[DFT (PBEsol)] Mn2ZnAl (P4/mmm): volume = 13 Å³/atom
[SevenNet-0 (machine-learned potential)] Mg2GeSiO6 (Cc), +1.5% shear strain between [100] and [010]: energy relative to the unstrained cell = 0.360 meV/atom, shear stress = 0.654 GPa
[PBE+D3(BJ)] TaHfS3Se (P3m1, No. 156): lattice constant a = 3.494 Å, lattice constant c = 11.70 Å, density = 7.176 g/cm³, mean distance to the nearest neighbour = 2.523 Å, shortest distance from Hf to its first shell of neighbours = 2.518 Å, longest distance from Hf to its first shell of neighbours = 2.522 Å
[r2SCAN meta-GGA] Co3MoGeSi3 (R3, No. 146): density of states within about 0.2 eV of the Fermi level = 0.704 states/eV per atom